Computed values

We ran DFT (LDA) on CdHg4Se2Te3 [I-4m2] and found that its E_f is -0.16 eV/atom.
We ran DFT-PBEsol on InSc2BN4 [R3m, #160] and found that its E_f is -0.58 eV/atom.